Calculated properties

crystal; case; method; result
wurtzite BeO doped with 4.17% Mg on the cation sites; stress-free, one quasi-random Be46Mg2O48 cell, uniform polarization reversal through the layered hexagonal structure; DFT (PBEsol); half the switched polarization along c 120.9 μC/cm²
wurtzite BeO doped with 41.7% Mg on the cation sites; stress-free, one quasi-random Be28Mg20O48 cell, uniform polarization reversal through the layered hexagonal structure; DFT (r2SCAN); half the switched polarization along c 93.5 μC/cm²
wurtzite BeO doped with 16.7% Mg on the cation sites; stress-free, one quasi-random Be40Mg8O48 cell, uniform polarization reversal through the layered hexagonal structure; r2SCAN+rVV10; "half the switched polarization along c 111.6 μC/cm²; mean anion travel with respect to the cation sublattice 1.054 Å; effective charge of an anion over its travel -1.99 e"
wurtzite AlN with 16.7% Ga and 16.7% Y on the cation sublattice; stress-free, one quasi-random Al32Ga8Y8N48 cell, uniform polarization reversal through the layered hexagonal structure; DFT (PBEsol); half the switched polarization along c 119.7 μC/cm²
wurtzite AlN with 4.17% Ga and 4.17% Y on the cation sublattice; stress-free, one quasi-random Al44Ga2Y2N48 cell, uniform polarization reversal through the layered hexagonal structure; DFT-LDA; half the switched polarization along c 132.4 μC/cm²
wurtzite GaN with Gd on 33.3% of the cation sites; (0001) film at -1% biaxial strain, one quasi-random Ga32Gd16N48 cell, uniform polarization reversal through the layered hexagonal structure; DFT (PBEsol); half the switched polarization along c 112.5 μC/cm²